[DFT-r2SCAN] ferroelectric orthorhombic hafnium oxide, nitrogen incorporated on the oxygen sublattice neighboring zirconium incorporated on the hafnium sublattice, charge +3, at a 3-fold site of O, C1 symmetry, atom: the defect's N, with 2 O, 1 Zr and 2 Hf as neighbours: largest wavenumber from the one-atom partial Hessian (rest of the lattice frozen) = 802 cm⁻¹, Einstein-oscillator wavenumber ν̃_E for one atom vibrating along its second-stiffest axis in an otherwise rigid lattice = 695 cm⁻¹, Einstein wavenumber along the softest principal axis (all other atoms fixed) = 474 cm⁻¹
[DFT-r2SCAN] beta-gallium oxide, beryllium incorporated on the gallium sublattice neighboring a missing oxygen atom, charge +1, at a 4-fold site of Ga and a 3-fold site of O, Cs symmetry, atom: the defect's Be, with 3 O as neighbours: largest wavenumber from the one-atom partial Hessian (rest of the lattice frozen) = 818 cm⁻¹, Einstein-oscillator wavenumber ν̃_E for one atom vibrating along its second-stiffest axis in an otherwise rigid lattice = 789 cm⁻¹, Einstein wavenumber along the softest principal axis (all other atoms fixed) = 479 cm⁻¹
[HSE06 at r²SCAN's lattice] 4H-SiC (P63mc), C on Si's site next to N on C's site, 4H polytype, charge -1, Cs symmetry, atom: the defect's N, with 3 Si as neighbours: largest wavenumber from the one-atom partial Hessian (rest of the lattice frozen) = 773 cm⁻¹